Relaxed structures from a DFT study of GaEt3 adsorbed on fluorinated rutile TiO2(110), with 5.2 terminal F and 5.2 bridging F per nm²

They can include metastable forms and reference structures, such as a clean host or a free molecule. Learned potentials proposed many of the starting structures, and made any amorphous part.

A slab (C6F12GaH27O72Ti36), relaxed in r2SCAN+rVV10 with the first 54 atoms held:
154
Lattice="10.9719 0 0 3.3121 10.4601 0 0 0 32" pbc="T T F"
H 0.694 0.504 5
H 3.074 2.247 5
H 5.455 3.991 5
H 7.835 5.734 5
H 10.216 7.477 5
H 12.597 9.221 5
H 6.2 1.511 5.433
O 2.484 1.582 5.391
O 4.865 3.325 5.391
H 8.581 3.255 5.433
H 10.962 4.998 5.433
O 7.245 5.068 5.391
H 2.371 6.741 5.433
O 9.626 6.812 5.391
H 4.751 8.485 5.433
O 12.007 8.555 5.391
H 7.132 10.228 5.433
O 3.415 10.299 5.391
O 6.676 0.872 6.001
O 9.057 2.615 6.001
O 11.438 4.358 6.001
O 2.846 6.102 6.001
O 5.227 7.845 6.001
O 7.608 9.588 6.001
Ti 0 0 7.27
Ti 5.486 0 7.27
O 9.032 0.152 7.27
O 4.321 1.591 7.27
Ti 2.381 1.743 7.27
Ti 7.867 1.743 7.27
O 11.413 1.895 7.27
O 6.701 3.335 7.27
Ti 4.761 3.487 7.27
Ti 10.247 3.487 7.27
O 2.821 3.639 7.27
O 9.082 5.078 7.27
Ti 1.656 5.23 7.27
Ti 7.142 5.23 7.27
O 5.202 5.382 7.27
O 11.463 6.821 7.27
Ti 4.037 6.973 7.27
Ti 9.523 6.973 7.27
O 7.583 7.125 7.27
O 2.871 8.565 7.27
Ti 6.417 8.717 7.27
Ti 11.903 8.717 7.27
O 9.963 8.869 7.27
O 5.252 10.308 7.27
O 6.676 0.872 8.538
O 9.057 2.615 8.538
O 11.438 4.358 8.538
O 2.846 6.102 8.538
O 5.227 7.845 8.538
O 7.608 9.588 8.538
O 2.404 1.734 9.297
O 4.785 3.479 9.292
O 7.165 5.22 9.295
O 9.539 6.961 9.294
O 11.926 8.707 9.296
O 3.333 10.449 9.294
O 8.621 0.723 10.534
Ti 6.69 0.854 10.48
O 4.761 1.001 10.548
O 11.002 2.466 10.534
Ti 9.062 2.608 10.48
O 7.141 2.746 10.549
O 2.412 4.209 10.534
Ti 5.922 4.315 10.549
Ti 11.452 4.34 10.479
O 9.52 4.488 10.549
O 4.793 5.952 10.534
Ti 2.853 6.093 10.479
Ti 8.354 6.095 10.516
O 11.902 6.231 10.546
O 7.173 7.695 10.535
Ti 5.242 7.828 10.48
O 3.312 7.974 10.55
O 9.553 9.438 10.534
Ti 7.616 9.581 10.48
O 5.692 9.717 10.549
Ti 1.181 0.842 10.58
Ti 3.549 2.575 10.592
Ti 10.731 7.834 10.614
Ti 13.096 9.567 10.56
O 2.397 1.736 11.836
O 4.783 3.479 11.831
O 7.157 5.229 11.845
O 9.541 6.962 11.831
O 11.917 8.71 11.834
O 3.328 10.454 11.831
O 6.697 0.854 12.524
O 9.078 2.594 12.52
O 11.461 4.342 12.521
O 2.864 6.083 12.52
O 5.25 7.828 12.522
O 7.631 9.576 12.524
Ti 7.928 1.67 13.708
Ti 10.307 3.416 13.701
Ti 1.707 5.171 13.708
Ti 4.089 6.913 13.698
Ti 6.476 8.654 13.707
Ti 8.848 10.405 13.71
O 9.03 0.16 13.794
O 4.359 1.553 13.807
O 11.418 1.908 13.792
O 6.745 3.305 13.806
O 2.826 3.652 13.802
O 9.112 5.035 13.798
Ti 7.195 5.168 13.753
O 5.196 5.391 13.792
O 11.503 6.784 13.801
O 7.592 7.146 13.79
O 2.908 8.524 13.803
O 9.962 8.877 13.808
O 5.292 10.271 13.807
Ti 2.43 1.692 13.921
Ti 4.808 3.44 13.902
Ti 9.568 6.922 13.887
Ti 11.949 8.662 13.922
Ti 3.367 10.399 13.9
F 6.697 0.865 15.031
F 9.082 2.598 15.022
F 11.452 4.345 15.026
F 2.863 6.092 15.026
F 5.244 7.827 15.026
F 7.625 9.576 15.031
F 10.973 0.011 15.661
F 2.387 1.75 15.68
F 4.785 3.475 15.672
F 7.124 5.296 15.654
F 9.546 6.928 15.666
F 11.913 8.716 15.681
H 9.644 4.513 16.91
H 4.505 5.734 16.911
H 6.409 7.914 17.239
H 8.171 8.086 17.279
H 7.995 2.593 17.371
Ga 7.557 5.673 17.614
C 9.068 4.433 17.837
C 7.313 7.635 17.783
H 5.862 3.843 17.921
C 4.59 5.62 17.991
H 9.551 2.328 18.14
C 8.679 2.987 18.126
H 3.68 5.091 18.312
C 5.806 4.835 18.372
H 4.566 6.609 18.451
H 9.706 4.833 18.632
H 8.181 2.892 19.094
C 7.236 8.058 19.244
H 7.121 9.143 19.335
H 6.016 4.798 19.443
H 6.385 7.604 19.758
H 8.138 7.785 19.797

A slab (C6F12GaH27O72Ti36), relaxed in r2SCAN+rVV10 with the first 54 atoms held:
154
Lattice="10.9719 0 0 3.3121 10.4601 0 0 0 32" pbc="T T F"
H 0.694 0.504 5
H 3.074 2.247 5
H 5.455 3.991 5
H 7.835 5.734 5
H 10.216 7.477 5
H 12.597 9.221 5
H 6.2 1.511 5.433
O 2.484 1.582 5.391
O 4.865 3.325 5.391
H 8.581 3.255 5.433
H 10.962 4.998 5.433
O 7.245 5.068 5.391
H 2.371 6.741 5.433
O 9.626 6.812 5.391
H 4.751 8.485 5.433
O 12.007 8.555 5.391
H 7.132 10.228 5.433
O 3.415 10.299 5.391
O 6.676 0.872 6.001
O 9.057 2.615 6.001
O 11.438 4.358 6.001
O 2.846 6.102 6.001
O 5.227 7.845 6.001
O 7.608 9.588 6.001
Ti 0 0 7.27
Ti 5.486 0 7.27
O 9.032 0.152 7.27
O 4.321 1.591 7.27
Ti 2.381 1.743 7.27
Ti 7.867 1.743 7.27
O 11.413 1.895 7.27
O 6.701 3.335 7.27
Ti 4.761 3.487 7.27
Ti 10.247 3.487 7.27
O 2.821 3.639 7.27
O 9.082 5.078 7.27
Ti 1.656 5.23 7.27
Ti 7.142 5.23 7.27
O 5.202 5.382 7.27
O 11.463 6.821 7.27
Ti 4.037 6.973 7.27
Ti 9.523 6.973 7.27
O 7.583 7.125 7.27
O 2.871 8.565 7.27
Ti 6.417 8.717 7.27
Ti 11.903 8.717 7.27
O 9.963 8.869 7.27
O 5.252 10.308 7.27
O 6.676 0.872 8.538
O 9.057 2.615 8.538
O 11.438 4.358 8.538
O 2.846 6.102 8.538
O 5.227 7.845 8.538
O 7.608 9.588 8.538
O 2.401 1.733 9.295
O 4.785 3.481 9.296
O 7.166 5.222 9.293
O 9.544 6.966 9.296
O 11.919 8.703 9.296
O 3.334 10.453 9.296
O 8.621 0.722 10.535
Ti 6.683 0.864 10.48
O 4.761 1.002 10.545
O 11.002 2.467 10.537
Ti 9.069 2.598 10.48
O 7.141 2.745 10.548
O 2.41 4.21 10.536
Ti 11.443 4.351 10.479
O 9.521 4.489 10.546
O 4.791 5.953 10.536
Ti 2.859 6.085 10.48
Ti 8.305 6.06 10.549
O 11.901 6.232 10.546
O 7.174 7.696 10.536
Ti 5.233 7.837 10.479
Ti 10.733 7.838 10.52
O 3.31 7.975 10.546
O 9.553 9.438 10.537
Ti 7.621 9.572 10.48
O 5.692 9.717 10.547
Ti 1.188 0.848 10.551
Ti 3.557 2.582 10.591
Ti 5.924 4.316 10.581
Ti 13.105 9.575 10.62
O 2.399 1.737 11.832
O 4.779 3.477 11.836
O 7.161 5.229 11.832
O 9.545 6.959 11.846
O 11.917 8.71 11.833
O 3.327 10.451 11.834
O 6.694 0.859 12.524
O 9.074 2.599 12.522
O 11.459 4.346 12.522
O 2.863 6.089 12.522
O 5.242 7.832 12.52
O 7.627 9.582 12.519
Ti 7.924 1.675 13.71
Ti 10.303 3.421 13.699
Ti 1.716 5.16 13.707
Ti 4.09 6.912 13.706
Ti 6.473 8.652 13.699
Ti 8.846 10.406 13.706
O 9.032 0.169 13.789
O 4.361 1.557 13.811
O 11.413 1.908 13.791
O 6.74 3.304 13.819
O 2.824 3.654 13.795
O 9.117 5.038 13.801
O 5.198 5.395 13.787
O 11.5 6.789 13.812
Ti 9.574 6.923 13.762
O 7.589 7.149 13.778
O 2.904 8.527 13.814
O 9.957 8.877 13.795
O 5.285 10.272 13.806
Ti 2.427 1.685 13.904
Ti 4.811 3.438 13.923
Ti 7.191 5.176 13.877
Ti 11.946 8.663 13.901
Ti 3.362 10.406 13.918
F 6.696 0.854 15.031
F 9.079 2.598 15.026
F 11.454 4.348 15.027
F 2.867 6.087 15.028
F 5.249 7.831 15.024
F 7.619 9.578 15.021
F 10.97 0.013 15.677
F 2.385 1.755 15.665
F 4.769 3.505 15.683
F 7.138 5.305 15.653
F 9.525 6.944 15.662
F 11.891 8.757 15.669
H 9.394 4.258 16.754
H 12.08 6.437 16.842
H 6.996 7.747 16.944
H 8.681 9.653 17.356
Ga 9.084 6.578 17.645
H 7.089 4.221 17.819
C 9.236 4.601 17.777
C 12.063 6.61 17.918
C 7.586 7.834 17.86
H 10.794 8.389 17.871
H 12.985 7.165 18.148
C 7.995 9.28 18.121
H 7.132 9.951 18.127
H 10.134 4.355 18.347
C 10.863 7.403 18.334
H 8.073 2.889 18.416
C 7.987 3.982 18.39
H 12.129 5.648 18.427
H 6.953 7.457 18.67
H 8.499 9.386 19.085
H 7.83 4.311 19.42
H 10.7 7.461 19.413

A slab (C6F12GaH27O72Ti36), relaxed in r2SCAN+rVV10 with the first 54 atoms held:
154
Lattice="10.9719 0 0 3.3121 10.4601 0 0 0 32" pbc="T T F"
H 0.694 0.504 5
H 3.074 2.247 5
H 5.455 3.991 5
H 7.835 5.734 5
H 10.216 7.477 5
H 12.597 9.221 5
H 6.2 1.511 5.433
O 2.484 1.582 5.391
O 4.865 3.325 5.391
H 8.581 3.255 5.433
H 10.962 4.998 5.433
O 7.245 5.068 5.391
H 2.371 6.741 5.433
O 9.626 6.812 5.391
H 4.751 8.485 5.433
O 12.007 8.555 5.391
H 7.132 10.228 5.433
O 3.415 10.299 5.391
O 6.676 0.872 6.001
O 9.057 2.615 6.001
O 11.438 4.358 6.001
O 2.846 6.102 6.001
O 5.227 7.845 6.001
O 7.608 9.588 6.001
Ti 0 0 7.27
Ti 5.486 0 7.27
O 9.032 0.152 7.27
O 4.321 1.591 7.27
Ti 2.381 1.743 7.27
Ti 7.867 1.743 7.27
O 11.413 1.895 7.27
O 6.701 3.335 7.27
Ti 4.761 3.487 7.27
Ti 10.247 3.487 7.27
O 2.821 3.639 7.27
O 9.082 5.078 7.27
Ti 1.656 5.23 7.27
Ti 7.142 5.23 7.27
O 5.202 5.382 7.27
O 11.463 6.821 7.27
Ti 4.037 6.973 7.27
Ti 9.523 6.973 7.27
O 7.583 7.125 7.27
O 2.871 8.565 7.27
Ti 6.417 8.717 7.27
Ti 11.903 8.717 7.27
O 9.963 8.869 7.27
O 5.252 10.308 7.27
O 6.676 0.872 8.538
O 9.057 2.615 8.538
O 11.438 4.358 8.538
O 2.846 6.102 8.538
O 5.227 7.845 8.538
O 7.608 9.588 8.538
O 2.401 1.731 9.296
O 4.78 3.475 9.293
O 7.16 5.216 9.296
O 9.545 6.963 9.295
O 11.923 8.704 9.296
O 3.338 10.454 9.296
O 8.624 0.724 10.533
Ti 1.213 0.864 10.52
Ti 6.698 0.861 10.479
O 4.76 1.003 10.549
O 11.005 2.467 10.533
Ti 3.64 2.643 10.549
Ti 9.072 2.612 10.48
O 7.143 2.746 10.549
O 2.413 4.209 10.534
Ti 11.46 4.345 10.479
O 9.524 4.489 10.549
O 4.793 5.954 10.535
Ti 2.862 6.099 10.48
O 7.173 7.697 10.532
Ti 5.249 7.833 10.48
O 3.313 7.977 10.548
O 9.555 9.442 10.534
Ti 7.623 9.585 10.48
O 5.694 9.721 10.55
Ti 6.021 4.386 10.581
Ti 8.388 6.12 10.591
O 11.905 6.232 10.55
Ti 10.758 7.855 10.552
Ti 13.124 9.588 10.62
O 2.389 1.747 11.846
O 4.774 3.477 11.832
O 7.156 5.229 11.837
O 9.536 6.969 11.833
O 11.92 8.716 11.834
O 3.33 10.456 11.834
O 6.7 0.859 12.52
O 9.079 2.601 12.523
O 11.455 4.344 12.522
O 2.868 6.09 12.522
O 5.248 7.831 12.524
O 7.628 9.568 12.519
Ti 5.466 0.042 13.699
Ti 7.848 1.783 13.706
Ti 10.222 3.535 13.706
Ti 12.607 5.274 13.699
Ti 4.015 7.02 13.71
Ti 6.404 8.749 13.706
O 9.036 0.168 13.82
O 4.35 1.546 13.772
Ti 2.365 1.774 13.762
O 11.411 1.906 13.819
O 6.742 3.301 13.781
O 2.823 3.657 13.808
O 9.116 5.041 13.79
O 5.199 5.391 13.825
O 11.499 6.787 13.785
O 7.579 7.138 13.818
O 2.907 8.527 13.783
O 9.967 8.884 13.812
O 5.295 10.278 13.79
Ti 10.965 0.032 13.902
Ti 4.749 3.519 13.878
Ti 7.128 5.258 13.923
Ti 9.512 7.011 13.905
Ti 11.89 8.751 13.918
F 6.687 0.866 15.024
F 9.069 2.611 15.028
F 11.455 4.35 15.027
F 2.858 6.1 15.026
F 5.241 7.843 15.031
F 7.63 9.579 15.021
F 2.419 1.745 15.662
F 4.808 3.382 15.653
F 7.177 5.184 15.683
F 9.561 6.934 15.665
F 11.947 8.676 15.677
F 3.367 10.391 15.669
H 10.834 2.258 16.83
H 2.556 4.434 16.752
H 4.944 0.937 16.953
H 6.56 9.498 17.355
Ga 2.857 2.113 17.645
C 2.712 4.091 17.776
H 4.86 4.463 17.819
H 1.14 0.31 17.875
C 4.349 0.851 17.866
C 10.849 2.093 17.908
H 9.924 1.545 18.14
H 8.103 9.191 18.134
C 7.243 9.866 18.123
C 1.072 1.298 18.333
H 1.815 4.341 18.346
H 10.786 3.06 18.409
C 3.963 4.706 18.389
H 3.881 5.799 18.414
H 4.98 1.225 18.68
H 6.734 9.762 19.084
H 1.231 1.246 19.412
H 4.119 4.377 19.42

A slab (C6F12GaH27O72Ti36), relaxed in r2SCAN+rVV10 with the first 54 atoms held:
154
Lattice="10.9719 0 0 3.3121 10.4601 0 0 0 32" pbc="T T F"
H 0.694 0.504 5
H 3.074 2.247 5
H 5.455 3.991 5
H 7.835 5.734 5
H 10.216 7.477 5
H 12.597 9.221 5
H 6.2 1.511 5.433
O 2.484 1.582 5.391
O 4.865 3.325 5.391
H 8.581 3.255 5.433
H 10.962 4.998 5.433
O 7.245 5.068 5.391
H 2.371 6.741 5.433
O 9.626 6.812 5.391
H 4.751 8.485 5.433
O 12.007 8.555 5.391
H 7.132 10.228 5.433
O 3.415 10.299 5.391
O 6.676 0.872 6.001
O 9.057 2.615 6.001
O 11.438 4.358 6.001
O 2.846 6.102 6.001
O 5.227 7.845 6.001
O 7.608 9.588 6.001
Ti 0 0 7.27
Ti 5.486 0 7.27
O 9.032 0.152 7.27
O 4.321 1.591 7.27
Ti 2.381 1.743 7.27
Ti 7.867 1.743 7.27
O 11.413 1.895 7.27
O 6.701 3.335 7.27
Ti 4.761 3.487 7.27
Ti 10.247 3.487 7.27
O 2.821 3.639 7.27
O 9.082 5.078 7.27
Ti 1.656 5.23 7.27
Ti 7.142 5.23 7.27
O 5.202 5.382 7.27
O 11.463 6.821 7.27
Ti 4.037 6.973 7.27
Ti 9.523 6.973 7.27
O 7.583 7.125 7.27
O 2.871 8.565 7.27
Ti 6.417 8.717 7.27
Ti 11.903 8.717 7.27
O 9.963 8.869 7.27
O 5.252 10.308 7.27
O 6.676 0.872 8.538
O 9.057 2.615 8.538
O 11.438 4.358 8.538
O 2.846 6.102 8.538
O 5.227 7.845 8.538
O 7.608 9.588 8.538
O 2.401 1.736 9.296
O 4.777 3.473 9.296
O 7.164 5.223 9.296
O 9.542 6.963 9.294
O 11.927 8.711 9.296
O 3.336 10.452 9.293
O 8.621 0.724 10.536
Ti 1.164 0.831 10.548
Ti 6.689 0.855 10.48
O 4.759 1.002 10.546
O 11.004 2.466 10.536
Ti 3.593 2.609 10.52
Ti 9.063 2.607 10.479
O 7.14 2.745 10.546
O 2.41 4.208 10.537
Ti 11.451 4.342 10.48
O 9.522 4.487 10.547
O 4.791 5.952 10.535
Ti 2.853 6.094 10.48
O 11.903 6.232 10.545
O 7.172 7.697 10.537
Ti 5.239 7.829 10.48
O 3.311 7.975 10.548
O 9.553 9.44 10.536
Ti 7.614 9.582 10.479
O 5.691 9.719 10.546
Ti 5.965 4.345 10.62
Ti 8.331 6.079 10.552
Ti 10.701 7.813 10.591
Ti 13.067 9.547 10.582
O 2.403 1.729 11.846
O 4.775 3.48 11.833
O 7.157 5.221 11.834
O 9.541 6.967 11.832
O 11.921 8.708 11.836
O 3.331 10.459 11.832
O 6.693 0.859 12.523
O 9.072 2.602 12.52
O 11.456 4.352 12.519
O 2.865 6.089 12.524
O 5.244 7.83 12.522
O 7.629 9.576 12.522
Ti 7.92 1.681 13.706
Ti 10.303 3.422 13.699
Ti 1.704 5.176 13.706
Ti 4.094 6.905 13.71
Ti 6.473 8.651 13.699
Ti 8.858 10.39 13.707
O 9.028 0.165 13.787
O 4.358 1.559 13.813
Ti 2.432 1.693 13.762
O 11.418 1.919 13.778
O 6.734 3.298 13.814
O 2.815 3.647 13.795
O 9.115 5.042 13.806
O 5.203 5.399 13.789
O 11.503 6.788 13.811
O 7.583 7.138 13.791
O 2.91 8.534 13.818
O 9.966 8.884 13.795
O 5.287 10.269 13.802
Ti 4.805 3.433 13.901
Ti 7.192 5.176 13.918
Ti 9.57 6.916 13.904
Ti 11.954 8.668 13.923
Ti 3.361 10.406 13.877
F 6.697 0.857 15.029
F 9.079 2.602 15.024
F 11.449 4.348 15.021
F 2.866 6.084 15.031
F 5.249 7.828 15.026
F 7.624 9.578 15.027
F 10.968 0.074 15.653
F 2.382 1.715 15.661
F 4.749 3.527 15.668
F 7.14 5.242 15.677
F 9.527 6.985 15.665
F 11.911 8.735 15.683
H 5.568 9.491 16.755
H 4.939 1.213 16.854
H 10.818 2.514 16.942
H 1.515 4.429 17.371
Ga 1.937 1.351 17.644
H 3.262 9.45 17.819
C 5.409 9.835 17.778
C 4.916 1.393 17.93
C 11.405 2.599 17.861
H 3.641 3.167 17.865
C 11.804 4.046 18.132
H 10.936 4.711 18.144
H 5.835 1.953 18.16
C 3.712 2.185 18.335
H 6.306 9.591 18.349
H 4.983 0.435 18.445
H 4.248 8.121 18.418
C 4.16 9.214 18.391
H 10.772 2.212 18.666
H 1.336 4.148 19.097
H 3.544 2.249 19.413
H 4.001 9.544 19.421

A slab (C6F12GaH27O72Ti36), relaxed in r2SCAN+rVV10 with the first 54 atoms held:
154
Lattice="10.9719 0 0 3.3121 10.4601 0 0 0 32" pbc="T T F"
H 0.694 0.504 5
H 3.074 2.247 5
H 5.455 3.991 5
H 7.835 5.734 5
H 10.216 7.477 5
H 12.597 9.221 5
H 6.2 1.511 5.433
O 2.484 1.582 5.391
O 4.865 3.325 5.391
H 8.581 3.255 5.433
H 10.962 4.998 5.433
O 7.245 5.068 5.391
H 2.371 6.741 5.433
O 9.626 6.812 5.391
H 4.751 8.485 5.433
O 12.007 8.555 5.391
H 7.132 10.228 5.433
O 3.415 10.299 5.391
O 6.676 0.872 6.001
O 9.057 2.615 6.001
O 11.438 4.358 6.001
O 2.846 6.102 6.001
O 5.227 7.845 6.001
O 7.608 9.588 6.001
Ti 0 0 7.27
Ti 5.486 0 7.27
O 9.032 0.152 7.27
O 4.321 1.591 7.27
Ti 2.381 1.743 7.27
Ti 7.867 1.743 7.27
O 11.413 1.895 7.27
O 6.701 3.335 7.27
Ti 4.761 3.487 7.27
Ti 10.247 3.487 7.27
O 2.821 3.639 7.27
O 9.082 5.078 7.27
Ti 1.656 5.23 7.27
Ti 7.142 5.23 7.27
O 5.202 5.382 7.27
O 11.463 6.821 7.27
Ti 4.037 6.973 7.27
Ti 9.523 6.973 7.27
O 7.583 7.125 7.27
O 2.871 8.565 7.27
Ti 6.417 8.717 7.27
Ti 11.903 8.717 7.27
O 9.963 8.869 7.27
O 5.252 10.308 7.27
O 6.676 0.872 8.538
O 9.057 2.615 8.538
O 11.438 4.358 8.538
O 2.846 6.102 8.538
O 5.227 7.845 8.538
O 7.608 9.588 8.538
O 2.414 1.742 9.295
O 4.782 3.477 9.313
O 7.163 5.221 9.318
O 9.544 6.965 9.325
O 11.909 8.695 9.303
O 3.332 10.449 9.296
Ti 1.237 0.883 10.42
O 8.628 0.717 10.53
Ti 6.689 0.864 10.48
O 11.01 2.455 10.53
Ti 9.074 2.599 10.48
O 2.415 4.204 10.546
Ti 11.451 4.35 10.476
O 4.794 5.954 10.548
Ti 2.864 6.09 10.475
Ti 8.357 6.097 10.538
O 7.171 7.698 10.548
Ti 5.237 7.841 10.48
O 3.307 7.984 10.543
Ti 13.029 9.518 10.496
Ti 7.624 9.578 10.479
O 5.684 9.73 10.543
O 4.757 1.008 10.56
Ti 3.677 2.67 10.564
O 7.141 2.747 10.562
Ti 6.017 4.384 10.643
O 9.521 4.487 10.558
O 11.9 6.234 10.566
O 9.553 9.437 10.554
Ti 10.694 7.808 10.678
O 2.375 1.72 11.847
O 3.33 10.456 11.814
O 4.775 3.484 11.855
O 7.157 5.227 11.86
O 9.533 6.965 11.866
O 11.934 8.724 11.851
O 6.713 0.848 12.536
O 9.078 2.589 12.534
O 11.455 4.329 12.527
O 2.868 6.109 12.53
O 5.238 7.842 12.536
O 7.61 9.582 12.536
Ti 3.327 10.448 13.579
Ti 2.398 1.74 13.698
Ti 7.869 1.749 13.735
Ti 10.253 3.478 13.723
Ti 1.661 5.237 13.695
Ti 4.071 6.944 13.732
Ti 6.438 8.698 13.726
Ti 8.823 10.443 13.72
O 4.351 1.558 13.811
O 6.732 3.292 13.833
O 2.814 3.646 13.824
O 9.121 5.04 13.827
O 5.194 5.397 13.835
O 11.508 6.791 13.824
O 7.584 7.148 13.844
O 9.072 0.172 13.894
O 11.398 1.877 13.866
Ti 7.166 5.221 13.947
O 2.928 8.564 13.879
O 9.97 8.888 13.851
O 5.245 10.271 13.885
Ti 4.766 3.466 13.962
Ti 9.543 6.967 13.963
Ti 11.938 8.719 13.978
F 11.463 4.341 15.048
F 6.686 0.862 15.06
F 9.074 2.615 15.067
F 2.855 6.082 15.057
F 5.248 7.832 15.073
F 7.606 9.599 15.065
F 2.443 1.752 15.693
F 4.754 3.472 15.738
F 7.155 5.213 15.713
F 9.567 6.938 15.73
F 11.944 8.678 15.752
H 10.697 0.856 16.216
H 3.651 9.645 16.303
H 2.452 3.896 16.708
C 0.195 0.112 16.872
Ga 1.96 0.826 17.276
H 11.352 5.15 17.395
C 2.135 3.972 17.744
H 4.279 1.445 17.844
H 12.805 6.054 17.802
H 12.61 9.931 17.77
F 1.346 2.755 17.986
C 12.236 5.149 18.031
H 7.4 10.17 17.954
C 13.584 10.308 18.084
C 3.631 0.659 18.246
H 2.991 3.874 18.41
H 10.109 0.76 18.662
H 3.054 9.565 18.752
H 11.938 5.182 19.078
C 3.504 0.761 19.766
H 3.046 1.704 20.073
H 4.482 0.702 20.248
H 6.203 10.416 20.178

A slab (C6F12GaH27O72Ti36), relaxed in r2SCAN+rVV10 with the first 54 atoms held:
154
Lattice="10.9719 0 0 3.3121 10.4601 0 0 0 32" pbc="T T F"
H 0.694 0.504 5
H 3.074 2.247 5
H 5.455 3.991 5
H 7.835 5.734 5
H 10.216 7.477 5
H 12.597 9.221 5
H 6.2 1.511 5.433
O 2.484 1.582 5.391
O 4.865 3.325 5.391
H 8.581 3.255 5.433
H 10.962 4.998 5.433
O 7.245 5.068 5.391
H 2.371 6.741 5.433
O 9.626 6.812 5.391
H 4.751 8.485 5.433
O 12.007 8.555 5.391
H 7.132 10.228 5.433
O 3.415 10.299 5.391
O 6.676 0.872 6.001
O 9.057 2.615 6.001
O 11.438 4.358 6.001
O 2.846 6.102 6.001
O 5.227 7.845 6.001
O 7.608 9.588 6.001
Ti 0 0 7.27
Ti 5.486 0 7.27
O 9.032 0.152 7.27
O 4.321 1.591 7.27
Ti 2.381 1.743 7.27
Ti 7.867 1.743 7.27
O 11.413 1.895 7.27
O 6.701 3.335 7.27
Ti 4.761 3.487 7.27
Ti 10.247 3.487 7.27
O 2.821 3.639 7.27
O 9.082 5.078 7.27
Ti 1.656 5.23 7.27
Ti 7.142 5.23 7.27
O 5.202 5.382 7.27
O 11.463 6.821 7.27
Ti 4.037 6.973 7.27
Ti 9.523 6.973 7.27
O 7.583 7.125 7.27
O 2.871 8.565 7.27
Ti 6.417 8.717 7.27
Ti 11.903 8.717 7.27
O 9.963 8.869 7.27
O 5.252 10.308 7.27
O 6.676 0.872 8.538
O 9.057 2.615 8.538
O 11.438 4.358 8.538
O 2.846 6.102 8.538
O 5.227 7.845 8.538
O 7.608 9.588 8.538
O 2.404 1.741 9.308
O 4.782 3.476 9.317
O 7.16 5.221 9.309
O 9.542 6.962 9.316
O 11.916 8.706 9.309
O 3.329 10.453 9.305
O 8.626 0.722 10.542
Ti 1.252 0.897 10.485
Ti 6.684 0.863 10.467
O 11.002 2.462 10.542
Ti 9.073 2.603 10.474
O 2.413 4.208 10.546
Ti 5.945 4.331 10.508
Ti 11.452 4.357 10.466
O 4.797 5.953 10.543
Ti 2.864 6.091 10.476
Ti 8.381 6.116 10.509
O 7.171 7.692 10.545
Ti 5.237 7.841 10.477
O 3.307 7.983 10.545
O 9.553 9.437 10.546
Ti 13.068 9.549 10.487
Ti 7.621 9.576 10.476
O 5.686 9.725 10.545
O 4.756 1.007 10.559
O 7.139 2.749 10.555
O 9.518 4.491 10.555
O 11.9 6.238 10.559
Ti 3.596 2.614 10.688
Ti 10.725 7.835 10.693
O 3.331 10.451 11.848
O 2.385 1.728 11.851
O 4.776 3.493 11.854
O 7.165 5.212 11.862
O 9.526 6.97 11.855
O 11.928 8.722 11.852
O 6.688 0.852 12.522
O 9.072 2.601 12.543
O 11.46 4.351 12.517
O 2.873 6.105 12.528
O 5.236 7.846 12.528
O 7.609 9.576 12.531
Ti 3.328 10.456 13.644
Ti 7.852 1.716 13.68
Ti 10.286 3.501 13.676
Ti 1.693 5.231 13.721
Ti 7.158 5.221 13.715
Ti 4.061 6.965 13.725
Ti 6.433 8.695 13.721
Ti 8.798 10.431 13.73
O 4.348 1.558 13.848
O 11.387 1.904 13.844
O 6.719 3.281 13.816
O 2.811 3.656 13.81
O 9.139 5.051 13.809
O 5.225 5.41 13.843
O 11.501 6.795 13.842
O 7.565 7.123 13.846
O 9.96 8.889 13.823
O 9.049 0.186 13.856
Ti 4.775 3.476 13.944
O 2.912 8.552 13.866
O 5.26 10.274 13.874
Ti 2.389 1.739 13.952
Ti 9.546 6.963 13.953
Ti 11.924 8.719 13.968
F 6.704 0.845 15.039
F 11.464 4.341 15.031
F 9.006 2.684 15.127
F 2.868 6.094 15.059
F 5.244 7.832 15.069
F 7.614 9.575 15.062
F 2.366 1.766 15.73
F 4.723 3.537 15.714
F 7.317 5.023 15.721
F 9.513 6.997 15.722
F 11.899 8.724 15.737
F 10.913 0.078 15.863
H 5.052 9.833 16.495
H 6.218 2.168 16.865
Ga 8.196 3.771 16.89
H 10.312 5.186 16.928
H 3.301 8.077 16.912
H 11.122 2.765 17.027
C 4.096 10.071 16.954
H 0.885 0.484 17.594
C 6.844 2.595 17.642
C 9.867 4.459 17.602
C 3.425 8.906 17.606
C 10.832 3.314 17.925
H 13.421 9.183 18.002
H 7.367 1.769 18.133
H 5.442 4.182 18.152
H 11.754 3.69 18.376
H 4.058 8.571 18.432
H 9.599 5.005 18.514
H 10.394 2.598 18.626
C 5.99 3.379 18.646
H 5.251 2.727 19.119
H 6.589 3.821 19.447
